According to PBEsol, WSnS2Te2 [Imm2] (+1% biaxial strain in the (100) plane) has a lattice parameter a of 6.996 Å, a unit-cell edge length b of 8.381 Å, a lattice parameter c of 11.48 Å, a density of 6.134 g cm⁻³, an average distance from each atom to its closest neighbor of 2.555 Å and a minimum first-shell distance around Sn of 2.632 Å.
According to MACE-MPA-0 (machine-learned potential), Ga2Al2SiO8 [C2/m] has an atomic volume of 10.5 Å^3/atom.